Calculations on the neutral O vacancy (site 2 of 3) in Sr2HfSnO6 (space group P2_1/c) (supercell size: 40 atoms, reference: pure elements) with optPBE-vdW (remark: doubtful: it includes the strain energy of another functional's geometry) yield a formation energy of 5.0 eV.

Calculations on MoAl5 (space group R-3c) with r2SCAN+rVV10 yield a density of states within about 0.4 eV of the Fermi level of 0.259 states/eV per atom.

With DFT-r2SCAN, we obtain for ZnIn5As5Sb (space group Fmm2) (pair in the far arrangement) a lattice constant a of 8.678 Å, a lattice constant b of 8.551 Å, a lattice constant c of 36.69 Å and a shortest distance between the two Zn atoms of 7.225 Å.

With HSEsol, we obtain for Ru4FeGa5 (110) (space group P4/mmm) (t_film = 6.3 Å) (remark: doubtful: it includes the strain energy of another functional's geometry) a surface energy of 1.9 J/m².

Calculations on Ba2Ag2CoO2Se2 (100) (space group I4/mmm) (t_film = 8.1 Å) with DFT-HSE06 (remark: doubtful: the cells may be in different spin or electronic states, so their differences needn't come from the stated change) yield a largest spin moment on one atom of 2.522 μB.

Calculations on cubic NaO3Cl (110) (t_film = 9.3 Å) with MACE-MPA-0 (machine-learned potential) yield a surface energy of 0.3 J/m².

Calculations on CdZn2S2Se (10-10) (space group P6_3mc) (t_film = 3.4 Å) with HSEsol yield a calculated smallest direct gap of 3.202 eV.

With BEEF-vdW, we obtain for a neutral Zr-on-Y antisite in Y2ZrZn3 (space group P-3m1) (36-atom cell) a density of states within about 0.4 eV of the Fermi level of 0.933 states/eV per atom.

Calculations on the neutral Ni vacancy (site 1 of 3) in TiNi7 (space group P-6m2) (simulation box of 24 atoms) with BEEF-vdW yield a density of states within about 0.4 eV of the Fermi level of 1.296 states/eV per atom, a spin polarisation near the Fermi level of -27.91 %, a net spin moment of the cell of 4.301 μB and a largest spin moment on one atom of 0.387 μB.

Calculations on Sc2Zr2Ag (space group I4/mmm) with HSE12s yield a density of states within about 0.4 eV of the Fermi level of 1.076 states/eV per atom.

Calculations on a neutral Pt vacancy in PtSSe (space group P-3m1) (24-atom cell) with rev-vdW-DF2 yield a density of states within about 0.4 eV of the Fermi level of 0.250 states/eV per atom.

With HISS, we obtain for Co4PdNi (space group Amm2) a calculated band gap of 0.0 eV.

With MS1, we obtain for a (110)-oriented film of CoGaGe (approximately 10 Å thick, indexed in the unit cell of the ordered structure) a work function of 4.7 eV.

Calculations on Zr3Nb2N5 (space group C2/m) with PET-OMat-S (machine-learned potential) (remark: without LO-TO splitting) yield a highest zone-center phonon of 522 cm⁻¹.

Calculations on Mg2SnSiP4 (space group I-4) with MACE-MPA-0 (machine-learned potential) yield a bulk modulus of 77 GPa.

Calculations on the (100) surface of Nd2Ni2Al (space group Immm) (4.1 Å film) with SevenNet-0 (machine-learned potential) yield a surface energy of 0.9 J/m².